PtTeSe/platinum diselenide vdW heterojunction / r2SCAN+rVV10 / binding energy per unit area: 15.49 meV/Å² / interlayer distance d: 3.33 angstrom / interface dipole: 0.108 eV
Pd2As/3C-SiC(110) / r2SCAN with HSE06 band edges (remark: this method failed its lab check) / electron barrier height: 0.72 eV / hole barrier height: 1.50 eV
silver oxide (110) [Pn-3m]/SrP(10-10) [P-62m] / r2SCAN+rVV10 / interface separation energy: 2.20 J/m^2 / minimum interfacial distance: 2.32 angstrom / interface dipole: 1.33 eV
substitutional B on the Al or Ga site at the Al0.5Ga0.5As/GaAs(001) heterointerface, 2D concentration of 1.56×10¹⁴ atoms per cm² / DFT-r2SCAN / site energy when replacing gallium in the interior of Al0.5Ga0.5As, with the main interface site taken as zero: 0.11 eV / site energy when replacing aluminum in the interior of Al0.5Ga0.5As, with the main interface site taken as zero: 0.06 eV
interface between tin(100) and lanthanum scandate (100) / r2SCAN+rVV10 (remark: this method failed a lab check: a work of adhesion's change between two substrates) / work of interfacial separation per unit area: 0.86 J/m^2 / W_adh (upper limit 2 × metal surface energy): 0.86 J/m^2 / contact angle (CA): 63 °
P-for-Si substitution at the TiSi2(010)/Si(001) interface, TiSi2 in the C54 phase, 2D concentration of 1.35×10¹⁴ atoms per cm² / DFT-HSE06 (remark: a nearly equal site gives another shift; an idealized interface; the same calculation in r2SCAN failed its lab check) / Schottky barrier height change for electrons relative to the clean interface: 0.00 eV
diiron boride (101) [I4/mcm]/silver(111) [Fm-3m] / r2SCAN+rVV10 / interface separation energy: 2.52 J/m^2 / minimum interfacial distance: 2.39 angstrom / contact potential Vc: -0.26 eV
ThGe(100) [Fm-3m]/silver indium selenide (110) [I-42d] / r2SCAN+rVV10 (remark: this method failed a lab check: work of separation) / interface separation energy: 1.23 J/m^2